Computed values

Compound & Theory & Shortest interatomic distance to Mo at the top of the lowest hopping barrier [Å] & Adatom height at the transition state of the easiest hop, relative to the clean surface's outermost atom [Å] & q_Bader at the saddle point of the easiest hop [e] & Magnitude of the adatom's Hirshfeld spin moment at the transition state of the lowest-barrier hop [Bohr magnetons] \\
\hline
a single Mo adatom on Mo(100) & DFT-PBEsol & 2.26 & 1.78 & -0.06 & 0.00 \\